{"compound": "Fe5Co6Pt2Ni", "space_group": "P4mm", "system": "+3% uniaxial strain along [110]", "method": "PBEsol", "cell volume per atom [Å³/atom]": 11.6}